Simulation summary

| Crystal | Space group | Theory | Maximum atomic-sphere spin moment excluding 4f moments [Bohr magnetons] | Splitting between spin-up and spin-down bands averaged over the top 1 eV of filled states [eV] | Mean spin-splitting energy over the first 1 eV of the unoccupied bands [eV] | Relative energy of the lowest-lying non-altermagnetic spin structure (lowest altermagnet taken as zero) [meV per magnetic atom] |
|---|---|---|---|---|---|---|
| NaPr₂RuO₆ | P2₁/c, #14 | r²SCAN | 1.59 | 0.020 | 0.010 | 0.2 |